DFT results

According to SevenNet-l3i5+D3(BJ) (machine-learned potential), a substitutional Rh impurity at the Li site in ferroelectric lithium metatantalate (1 out of 8) has a substitution energy E_sub of 5.31 eV. At the r2SCAN meta-GGA level, a substitutional Be impurity at the Mg site in MgCdZn2Se4 (space group Pmm2, no. 25) (1 out of 4) shows a substitution energy E_sub of 1.28 eV. According to PET-OMAD-S (machine-learned potential), a substitutional Cu impurity at the Si site in Ir2Si (space group Pnma, no. 62) (1 out of 8) has a substitution energy E_sub of 2.19 eV. At the r2SCAN+SOC level, a substitutional Hf impurity at the Ti site in TiRhCuSn (space group F-43m, no. 216) (1 out of 8) shows a substitution energy E_sub of -0.14 eV.